Computed values

O vacancy in amorphous In–Ga–O with a cation ratio In:Ga of 1:5, structure 2, 180 atoms per cell; DD-PBE0 (remark: a learned potential made the glass; not checked against measurements); long-range diffusion barrier relative to the most stable site, q = +2 1.44 eV
interstitial H in a-InGaZnO₄ cooled at a rate of 3 K ps⁻¹, structure 5, 168 atoms per cell; r2SCAN (remark: a learned potential made the glass; the activation energy is too high, to judge by measurements); long-range diffusion barrier relative to the most stable site, q = +1 1.16 eV
O vacancy in amorphous Ga–Zn–O with a cation ratio Ga:Zn of 1:5, structure 5, 150 atoms per cell; DD-PBE0 (remark: a learned potential made the glass; not checked against measurements); long-range diffusion barrier relative to the most stable site, q = +2 1.55 eV
oxygen vacancy in 1:4:1 amorphous In-Ga-Zn oxide (In:Ga:Zn cation ratio), structure 1, 174 atoms per cell; HSE06 (relaxed in HSE06) (remark: a learned potential made the glass; not checked against measurements; corrected for the glass's own relaxation; a lower path may be missing); long-range diffusion barrier relative to the most stable site, q = +2 2.25 eV
a-Ga-Zn-O (Ga:Zn = 2:1) containing an H_i defect, structure 3, 168 atoms per cell; HISS (remark: a learned potential made the glass; the activation energy is too high, to judge by measurements); long-range diffusion barrier relative to the most stable site, q = +1 1.54 eV
oxygen vacancy (V_O) in a-Ga₂O₃, structure 8, 180 atoms per cell; r2SCAN (remark: a learned potential made the glass; not checked against measurements); long-range diffusion barrier relative to the most stable site, q = +2 1.39 eV
oxygen vacancy in 3:2:1 amorphous In-Ga-Zn oxide (In:Ga:Zn cation ratio), structure 2, 174 atoms per cell; HSE06 (remark: a learned potential made the glass; not checked against measurements; the highest saddle's energy is only estimated; corrected for the glass's own relaxation); long-range diffusion barrier relative to the most stable site, q = +2 1.46 eV
oxygen vacancy in 2:1:2 amorphous In-Ga-Zn oxide (In:Ga:Zn cation ratio), structure 3, 161 atoms per cell; HSE06 (remark: a learned potential made the glass; not checked against measurements); long-range diffusion barrier relative to the most stable site, q = +2 1.35 eV
an O vacancy in amorphous In2O3, 180-atom sample no. 3; HSE06 (relaxed in HSE06) (remark: a learned potential made the glass; not checked against measurements); long-range diffusion barrier relative to the most stable site, q = +2 1.14 eV
O vacancy in amorphous Ga–Zn–O with a cation ratio Ga:Zn of 1:2, structure 5, 156 atoms per cell; DD-PBE0 (remark: a learned potential made the glass; not checked against measurements); long-range diffusion barrier relative to the most stable site, q = +2 1.61 eV
interstitial H in amorphous In-Ga-Zn oxide (In:Ga:Zn = 2:1:1), 171-atom sample no. 7; DD-PBE0 (remark: a learned potential made the glass; the activation energy is too high, to judge by measurements); long-range diffusion barrier relative to the most stable site, q = +1 1.26 eV
H_i in a-In-Ga-Zn-O (In:Ga:Zn = 1:2:1), structure 7, 171 atoms per cell; HSE06 (relaxed in HSE06) (remark: a learned potential made the glass; the activation energy is too high, to judge by measurements); long-range diffusion barrier relative to the most stable site, q = +1 1.29 eV
oxygen vacancy in 2:1:3 amorphous In-Ga-Zn oxide (In:Ga:Zn cation ratio), structure 6, 162 atoms per cell; HSE06 (remark: a learned potential made the glass; not checked against measurements); long-range diffusion barrier relative to the most stable site, q = +2 1.30 eV
H_i in a-In-Ga-Zn-O (In:Ga:Zn = 1:3:2), structure 4, 168 atoms per cell; HSE06 (remark: a learned potential made the glass; the activation energy is too high, to judge by measurements); long-range diffusion barrier relative to the most stable site, q = +1 1.32 eV
O vacancy in amorphous In–Zn–O with a cation ratio In:Zn of 1:1, structure 1, 162 atoms per cell; r2SCAN (remark: a learned potential made the glass; not checked against measurements; corrected for the glass's own relaxation); long-range diffusion barrier relative to the most stable site, q = +2 1.04 eV
a-Ga-Zn-O (Ga:Zn = 1:1) containing an H_i defect, structure 3, 162 atoms per cell; HSE06 (remark: a learned potential made the glass; the activation energy is too high, to judge by measurements; the highest saddle's energy is only estimated); long-range diffusion barrier relative to the most stable site, q = +1 1.42 eV
H_i in a-In-Ga-Zn-O (In:Ga:Zn = 1:1:2), sample-averaged; DD-PBE0 (remark: a learned potential made the glass; the activation energy is too high, to judge by measurements); long-range diffusion barrier relative to the most stable site, q = +1 1.28 eV
H_i in a-In-Ga-Zn-O (In:Ga:Zn = 5:1:6), sample-averaged; HSE06 (relaxed in HSE06) (remark: a learned potential made the glass; the activation energy is too high, to judge by measurements); long-range diffusion barrier relative to the most stable site, q = +1 1.17 eV
interstitial H in amorphous In-Ga-Zn oxide (In:Ga:Zn = 10:1:1), 177-atom sample no. 4; HSE06 (remark: a learned potential made the glass; the activation energy is too high, to judge by measurements); long-range diffusion barrier relative to the most stable site, q = +1 1.48 eV
a-In-Zn-O (In:Zn = 1:2) containing an H_i defect, structure 4, 156 atoms per cell; HSE06 (remark: a learned potential made the glass; the activation energy is too high, to judge by measurements); long-range diffusion barrier relative to the most stable site, q = +1 1.20 eV
an O vacancy in amorphous In-Zn oxide (In:Zn = 1:3), mean over samples; HSE06 (remark: a learned potential made the glass; not checked against measurements); long-range diffusion barrier relative to the most stable site, q = +2 1.36 eV
oxygen vacancy in 2:3:1 amorphous In-Ga-Zn oxide (In:Ga:Zn cation ratio), structure 5, 174 atoms per cell; r2SCAN (remark: a learned potential made the glass; not checked against measurements); long-range diffusion barrier relative to the most stable site, q = +2 1.37 eV
H_i in a-In-Ga-Zn-O (In:Ga:Zn = 5:1:3), structure 2, 168 atoms per cell; HSE06 (remark: a learned potential made the glass; the activation energy is too high, to judge by measurements); long-range diffusion barrier relative to the most stable site, q = +1 1.70 eV
H_i in a-In-Ga-Zn-O (In:Ga:Zn = 3:1:2), structure 6, 168 atoms per cell; r2SCAN (remark: a learned potential made the glass; the activation energy is too high, to judge by measurements; the highest saddle's energy is only estimated; corrected for the glass's own relaxation); long-range diffusion barrier relative to the most stable site, q = +1 1.11 eV
a-In-Ga-O (In:Ga = 1:1) containing an H_i defect, structure 5, 180 atoms per cell; HISS (remark: a learned potential made the glass; the activation energy is too high, to judge by measurements; the highest saddle's energy is only estimated); long-range diffusion barrier relative to the most stable site, q = +1 1.61 eV
oxygen vacancy in 1:3:6 amorphous In-Ga-Zn oxide (In:Ga:Zn cation ratio), structure 2, 154 atoms per cell; HISS (remark: a learned potential made the glass; not checked against measurements; corrected for the glass's own relaxation); long-range diffusion barrier relative to the most stable site, q = +2 2.28 eV
O vacancy in amorphous In–Ga–O with a cation ratio In:Ga of 1:2, structure 8, 180 atoms per cell; r2SCAN (remark: a learned potential made the glass; not checked against measurements; corrected for the glass's own relaxation; a lower path may be missing); long-range diffusion barrier relative to the most stable site, q = +2 1.92 eV
a-In-Zn-O (In:Zn = 1:5) containing an H_i defect, structure 2, 150 atoms per cell; r2SCAN (remark: a learned potential made the glass; the activation energy is too high, to judge by measurements); long-range diffusion barrier relative to the most stable site, q = +1 1.25 eV
an O vacancy in amorphous In-Ga-Zn oxide (In:Ga:Zn = 4:2:3), 168-atom sample no. 5; HISS (remark: a learned potential made the glass; not checked against measurements); long-range diffusion barrier relative to the most stable site, q = +2 1.71 eV
a-In-Ga-O (In:Ga = 3:1) containing an H_i defect, sample-averaged; r2SCAN (remark: a learned potential made the glass; the activation energy is too high, to judge by measurements); long-range diffusion barrier relative to the most stable site, q = +1 1.31 eV
a-In-Zn-O (In:Zn = 5:1) containing an H_i defect, structure 5, 174 atoms per cell; HSE06 (relaxed in HSE06) (remark: a learned potential made the glass; the activation energy is too high, to judge by measurements); long-range diffusion barrier relative to the most stable site, q = +1 1.38 eV
interstitial H in amorphous In-Ga oxide (In:Ga = 2:1), 180-atom sample no. 1; HSE06 (relaxed in HSE06) (remark: a learned potential made the glass; the activation energy is too high, to judge by measurements); long-range diffusion barrier relative to the most stable site, q = +1 1.33 eV